Calculated properties

* pristine RuAl (110) facet, surface Ru atom (bonded to 6 Al and 4 Ru, and to C and Al of the adsorbate; 0.2 Å above the adsorbate-free surface's top heavy atom) beside reacted AlHMe2 (split into C2H6Al (on Ru) and H (on Ru)), coverage 1.00 per nm²: r2SCAN ΔSCF on r2SCAN+rVV10 geometries (remark: its lab check passed, but had no case like this; other products may be lower) Ru 3d5/2 chemical shift referenced to the substrate's own Ru 3d5/2 line 0.28 eV, initial-state contribution to the substrate-referenced ruthenium 3d5/2 binding-energy shift 0.26 eV, screening component of the substrate-referenced ruthenium 3d5/2 binding-energy shift 0.02 eV